Calculated properties

crystal & case & theory & remark & result \\
\hline
SiO$_2$(101) (α-cristobalite, 4.9 single silanols/nm²) & band of the Si-O stretch of OH bonded to Si (mixed with the bend of OH bonded to Si; motion of the slab's own bonds; the higher in wavenumber of 2 such; 6 modes per cell) at the reacting site before the step O-HfCl3* + Me2NNH2 → O-HfCl2(NHNMe2)* + HCl (earlier: HfCl4 binds at O-H and loses Cl as HCl), lateral cell size 1.6 nm² & PBEsol & - & mean length of the stretching bonds 1.636 Å \\
clean Mo(110) & band of the antisymmetric W-F stretch of F bonded to Mo and W (2 modes per cell) at the reacting site after the step WF6 → WF5* + F*, lateral cell size 1.1 nm² & PBEsol & the product may have lower forms & mean length of the stretching bonds 1.980 Å \\
Ru(0001) with 0.25 ML of O in hcp hollows, (2×2) & band of the antisymmetric C-H stretch of CH3 bonded to N (the higher in wavenumber of 2 such; 9 modes per cell) at the reacting site after the step Ti(NMe2)4 → Ti(NMe2)3* + NMe2*, lateral cell size 1.0 nm² & r2SCAN+rVV10 & the product may have lower forms & mean length of the stretching bonds 1.095 Å; Cartesian force constant between the bond's two atoms (along the bond) 29.1 eV/Å² \\
Ge(001)-2×1 with adsorbed Cl on all spectator sites & band of the Ge-H stretch of GeH bonded to three Ge (one mode per cell) at the reacting site after the step SiH4(g) → SiH3* + H* (at the two atoms of one dimer (bare Ge and bare Ge)), lateral cell size 2.6 nm² & PBEsol & the product may have lower forms & mean length of the stretching bonds 1.542 Å \\